First-principles data

Task: estimate the SevenNet-l3i5 (machine-learned potential) result for Ga₂SeSi in I4̄2d (-1% biaxial strain in the (100) plane).
Answer: volume 24.5 Å³/atom